Calculated properties

Crystal, Symmetry, System, Method, Remark, Result
GaP, -, "Cd_Ga-Cd_Ga associate, in its lowest form at each charge", HSE, the pair may not be bound; not checked against measurements, "V_rel (q = -2, E_F = VBM) 18.5 Å3; relaxation volume (charge state -2, electron reservoir at the CBM) 25.0 Å3; biaxial strain coefficient of the defect formation energy ((001) plane, tensile positive), lowest value over all orientations, charge state -2, Fermi energy at the valence-band edge -121 meV/%; (dE_f/dε_∥)_max over orientations, (001) biaxial strain, tension positive, q = -2, E_F = E_VBM -105 meV/%; strain derivative of the defect formation energy for uniaxial stress along [110] (tensile strain positive), charge state -2, E_F at the VBM, minimum over defect orientations -59 meV/%; upper limit over orientations of the formation energy vs. tensile strain slope, uniaxial stress along [110], charge -2, Fermi energy at the valence band edge -48 meV/%"
a-Ga2O3, -, "Ga atom (bonded to 5 O; to 4 O without the defect; 2.31 Å from the defect) at interstitial H (charge +1; as a hydroxyl; nearest metals Ga at 2.3 Å, Ga at 2.6 Å, Ga at 2.7 Å, Ga at 2.7 Å and Ga at 2.9 Å)", HSE06 on r²SCAN geometries, "such values missed their lab check; a learned potential made the glass; the sign means little, as η is near 1", ⁷¹Ga quadrupole coupling constant (C_Q) 17.4 MHz
MoP, P-6m2, Si_i defect, PBEsol on r²SCAN geometries, not checked against measurements, Si defect formation energy (reference: elemental bulk Si) 4.64 eV
Mo2C, Pbcn, Zn_C defect, r²SCAN, -, "q_Bader(Zn) -0.69 e; Zn site moment, m(Zn) 0 μB; relaxation volume 12.6 Å3; minimum Zn-Mo distance 2.34 Å; minimum Zn-C distance 3.00 Å"
4H-SiC, P63mc, "N_i-P_Si associate, 4H polytype, charge +1, C1 symmetry, local vibrational mode: the 2nd highest of 4, mainly a stretch of C-P", RPBE at r²SCAN's lattice, -, mode frequency (harmonic) 1013 cm^-1
bare rutile GeO2(110), -, "etch step CHF3(g) → CHF2 (on 1 O) + F (on 1 Ge) (CHF3 breaking its C-F bond), 1.07 nm² cell", transition-state theory on r²SCAN+rVV10, not checked against measurements; a lower path may exist; sensitive to the slab's thickness, "log₁₀ of the barrier-crossing rate (s⁻¹ per free site) from the gas phase at 25 °C and 1 Torr -6.6; log₁₀ of the barrier-crossing rate (s⁻¹ per free site) from the gas phase at 250 °C and 1 Torr -3.3; log₁₀ of the barrier-crossing rate (s⁻¹ per free site) from the gas phase at 600 °C and 1 Torr -1.3; log10 k (k in s⁻¹, reaction from the adsorbed state, 25 °C) -6.2; log10 k (k in s⁻¹, reaction from the adsorbed state, 250 °C) 1.6; log10 k (k in s⁻¹, reaction from the adsorbed state, 600 °C) 5.8"
"post-reactive complex for RuF5 + GeH4 → RuHF4 + GeH3F (ligand exchange, gas phase)", -, quartet, ωB97X-D3(BJ), -, germanium–fluorine distance for the bond that the reaction forms 1.80 Å; Mayer bond order of the Ge–F bond formed in the reaction 0.70
cluster of 6 In atoms on the bare TiC(100) surface, -, unreacted with the surface, GGA-PBEsol, "the same calculation in r2SCAN+rVV10 missed its lab check; a larger cell may hold a lower, longer shape", "total energy difference, heaped or upright configuration minus flat-lying configuration 0.18 eV"